DFT results

## ordered In0.5Ga0.5N (Cm)
PBEsol results
volume: 13.3 Å³/atom